Computed values

molecular O₂ trapped interstitially in an amorphous In/Ga/Zn oxide, In:Ga:Zn = 2:1:2
functional: DFT (r2SCAN)
remark: a learned potential made the glass; not checked against measurements, and a related check on crystals missed
site-to-site standard deviation of the effective correlation energy U at void-adjacent sites: 0.42 eV